RPBE predicts that the Σ21 (4-21)[11-2] symmetric tilt grain boundary in CsCl-type NiAl (remark: not checked against measurements) has a grain boundary energy of 1.039 J m-2.
DFT-PBEsol predicts that the asymmetric 48.2° grain boundary (5 -7 1)/(-1 -1 1) (Σ15) in fcc Al (remark: not checked against measurements; sensitive to the k-points) has a grain boundary energy of 0.51 J m-2.
DFT-PBEsol predicts that the Σ25 (710)[001] symmetric tilt grain boundary in rock-salt TiN (remark: not checked against measurements) has a grain boundary energy of 2.111 J m-2.
DFT-r2SCAN gives the Σ37 (610)[001] symmetric tilt grain boundary in rock-salt MgO (remark: not checked against measurements) a grain boundary energy of 1.642 J m-2 and a grain boundary excess volume per unit area of 1.15 Å.
DFT-PBEsol predicts that the (-311) twin interface in monoclinic HfO2 (remark: not checked against measurements) has a grain boundary energy of 1.084 J m-2.
DFT-PBEsol predicts that the Σ3(110)/(114)[1-10] asymmetric tilt boundary of body-centered cubic iron (remark: the same calculation in r2SCAN missed its lab check; a lower structure may exist; the boundary has opposed moments) has a grain boundary energy of 1.683 J m-2.
RPBE predicts that the Σ35 (513)[11-2] symmetric tilt grain boundary in fcc Ag (remark: the same calculation in r2SCAN missed its lab check) has a grain boundary energy of 0.358 J m-2.
DFT-r2SCAN gives the Σ3 (55-1)/(117)[1-10] ATGB in CsCl-type IrAl (remark: not checked against measurements; a lower structure may exist) a grain boundary energy of 1.277 J m-2 and a grain boundary excess volume per unit area of 0.45 Å.
RPBE predicts that the (41-52) twin boundary in WC-type WC (remark: not checked against measurements) has a grain boundary energy of 3.605 J m-2.
DFT-PBEsol predicts that the Σ51 (551)[1-10] symmetric tilt grain boundary in fcc Ir (remark: the same calculation in r2SCAN missed its lab check) has a grain boundary energy of 1.637 J m-2.
DFT-PBEsol gives the Σ9 (114)[1-10] symmetric tilt grain boundary in diamond-cubic Ge (remark: not checked against measurements; a lower structure may exist; may depend on the cell's size; the boundary is a wide layer) a grain boundary energy of 0.296 J m-2.
DFT-r2SCAN predicts that the Σ75 (7-51)[11-2] symmetric tilt grain boundary in bcc W (remark: this method missed its lab check) has a grain boundary energy of 2.74 J m-2 and an interfacial excess volume per unit area of 0.26 Å.
DFT-r2SCAN gives the asymmetric 52.2° grain boundary (5 -11 3)/(-5 -9 7) (Σ31) in fluorite CoSi2 (remark: not checked against measurements; may depend on the cell's size) a grain boundary energy of 1.32 J m-2.
DFT-PBEsol predicts that the asymmetric Σ11 (441)/(-2-25) [1-10] tilt grain boundary in face-centered cubic gold (remark: the same calculation in r2SCAN missed its lab check; a lower structure may exist; may depend on the cell's size) has a grain boundary energy of 0.422 J m-2.
RPBE gives hcp-Ti symmetric tilt GB, GB plane (11-25), tilt axis [1-100] (remark: the same calculation in r2SCAN missed its lab check; a lower structure may exist; may depend on the cell's size; the boundary is a wide layer) a grain boundary energy of 0.655 J m-2.
DFT-HSE06 predicts that the Σ3 (111)[1-10] symmetric tilt grain boundary in diamond-cubic Si (remark: not checked against measurements) has a grain boundary energy of 0.025 J m-2.
DFT-r2SCAN gives the Σ53 (6-41)[11-2] symmetric tilt grain boundary in CsCl-type RuAl (remark: not checked against measurements) a grain boundary energy of 1.757 J m-2 and an interfacial excess volume per unit area of 0.35 Å.
DFT-r2SCAN gives the Σ9 (110) twist grain boundary in fcc Rh (remark: this method missed its lab check) a grain boundary energy of 1.676 J m-2 and a grain boundary excess volume per unit area of 0.33 Å.
RPBE predicts that the bcc Nb Σ19[-111](532) STGB (remark: the same calculation in r2SCAN missed its lab check; may depend on the cell's size) has a grain boundary energy of 0.789 J m-2.
RPBE gives the Σ27 (115)[1-10] symmetric tilt grain boundary in rock-salt TiC (remark: not checked against measurements) a grain boundary energy of 1.568 J m-2.
RPBE gives hcp-Zr symmetric tilt GB, GB plane (11-27), tilt axis [1-100] (remark: the same calculation in r2SCAN missed its lab check; may depend on the cell's size; the boundary is a wide layer) a grain boundary energy of 0.678 J m-2.
RPBE gives the Σ3 [1-10] (22-1)/(001) ATGB in rocksalt HfN (remark: not checked against measurements; a lower structure may exist) a grain boundary energy of 1.149 J m-2.
RPBE predicts that the Σ73 (11 -3 4)[11-2] symmetric tilt grain boundary in bcc Ta (remark: the same calculation in r2SCAN missed its lab check; a lower structure may exist; may depend on the cell's size) has a grain boundary energy of 1.256 J m-2.
DFT-r2SCAN predicts that the Σ3 (11-1)/(-1-15)[1-10] asymmetric tilt grain boundary in L12 Al3Sc (remark: not checked against measurements) has a grain boundary energy of 0.876 J m-2 and an interfacial excess volume per unit area of 0.40 Å.